formula	case	functional	remark	result
NH3 adsorbed on amorphous Si3N4 with 4.3 NH2 and 4.3 NH per nm²	molecularly adsorbed at 0.86 per nm²	r2SCAN+rVV10	one small patch, and a learned potential made the glass; the surface is metastable, as it has a lower form	deformation energy of the substrate 0.57 eV; E_def(adsorbate) 0.02 eV; adsorbate-surface interaction energy E_int at the adsorbed geometry -1.20 eV; Ec^nl contribution to E_ads -0.16 eV; zero-point vibrational energy difference upon adsorption 0.15 eV; highest harmonic wavenumber of the adsorbate 3575 cm-1
HfCl4/α-cristobalite SiO2(101) with 4.9 NH2 nm⁻²	molecularly adsorbed at 0.61 per nm²	r2SCAN+rVV10	the surface is metastable, as it has a lower form	deformation energy of the substrate 0.55 eV; E_def(adsorbate) 1.15 eV; adsorbate-surface interaction energy E_int at the adsorbed geometry -3.42 eV; Ec^nl contribution to E_ads -0.49 eV; zero-point vibrational energy difference upon adsorption 0.02 eV; highest harmonic wavenumber of the adsorbate 372 cm-1
Me3Al on the unpassivated Ru(0001) surface	molecularly adsorbed at 0.99 per nm²	r2SCAN+rVV10	at best metastable, as a reacted form is lower in r2SCAN+rVV10	deformation energy of the substrate 0.29 eV; E_def(adsorbate) 1.12 eV; adsorbate-surface interaction energy E_int at the adsorbed geometry -3.70 eV; Ec^nl contribution to E_ads -0.64 eV
SiMe3(NEt2) adsorbed on hydroxylated α-Al2O3(0001), with 15.3 bridging OH per nm²	molecularly adsorbed at 0.73 per nm²	r2SCAN+rVV10	-	deformation energy of the substrate 0.03 eV; E_def(adsorbate) 0.13 eV; adsorbate-surface interaction energy E_int at the adsorbed geometry -0.97 eV; Ec^nl contribution to E_ads -0.54 eV
iPrOH adsorbed on hydroxylated monoclinic HfO2(-111), with 2.3 terminal OH and 2.3 bridging OH per nm²	coverage 0.76 per nm², intact	r2SCAN+rVV10	-	deformation energy of the substrate 0.29 eV; E_def(adsorbate) 0.11 eV; adsorbate-surface interaction energy E_int at the adsorbed geometry -1.93 eV; Ec^nl contribution to E_ads -0.34 eV
C2H6 adsorbed on Cl-terminated Si(100)-(2×1) with one Cl per dimer atom	molecularly adsorbed at 0.85 per nm²	r2SCAN+rVV10	-	deformation energy of the substrate 0.00 eV; E_def(adsorbate) 0.00 eV; adsorbate-surface interaction energy E_int at the adsorbed geometry -0.17 eV; Ec^nl contribution to E_ads -0.12 eV
H2O on O-terminated TiN(111), with a full O layer occupying the next N layer's sites	molecularly adsorbed at 1.08 per nm²	r2SCAN+rVV10	an idealized termination	deformation energy of the substrate 0.51 eV; E_def(adsorbate) 0.01 eV; adsorbate-surface interaction energy E_int at the adsorbed geometry -0.80 eV; Ec^nl contribution to E_ads -0.11 eV; zero-point vibrational energy difference upon adsorption 0.10 eV; highest harmonic wavenumber of the adsorbate 3837 cm-1
atomic hydrogen on the bare W(110) surface	coverage of 0.88 nm⁻²	r2SCAN+rVV10	-	deformation energy of the substrate 0.02 eV; adsorbate-surface interaction energy E_int at the adsorbed geometry -3.24 eV; Ec^nl contribution to E_ads -0.04 eV; zero-point vibrational energy difference upon adsorption 0.18 eV; highest harmonic wavenumber of the adsorbate 1245 cm-1
InMe3 adsorbed on fluorinated monoclinic ZrO2(-111), with 18.0 F per nm²	molecularly adsorbed at 0.75 per nm²	r2SCAN+rVV10	partly dissociated, with a bond stretched by over 18%; the surface is metastable, as it has a lower form; at best metastable, as a reacted form is lower in r2SCAN+rVV10; a bond of the surface opens	deformation energy of the substrate 1.65 eV; E_def(adsorbate) 2.21 eV; adsorbate-surface interaction energy E_int at the adsorbed geometry -4.66 eV; Ec^nl contribution to E_ads -0.40 eV
H2 on pristine hexagonal wurtzite ZnO(10-10)	molecularly adsorbed at 0.75 per nm²	r2SCAN+rVV10	-	deformation energy of the substrate 0.02 eV; E_def(adsorbate) 0.01 eV; adsorbate-surface interaction energy E_int at the adsorbed geometry -0.24 eV; Ec^nl contribution to E_ads -0.05 eV; zero-point vibrational energy difference upon adsorption 0.10 eV; highest harmonic wavenumber of the adsorbate 4128 cm-1
AsH2(tBu) adsorbed on bare Cu(111)	coverage 1.14 per nm², intact	r2SCAN+rVV10	-	deformation energy of the substrate 0.03 eV; E_def(adsorbate) 0.06 eV; adsorbate-surface interaction energy E_int at the adsorbed geometry -1.33 eV; Ec^nl contribution to E_ads -0.47 eV
aniline adsorbed on bare amorphous InGaZnO4	coverage 0.86 per nm², intact	r2SCAN+rVV10	one small patch, and a learned potential made the glass	deformation energy of the substrate 0.25 eV; E_def(adsorbate) 0.08 eV; adsorbate-surface interaction energy E_int at the adsorbed geometry -2.38 eV; Ec^nl contribution to E_ads -0.43 eV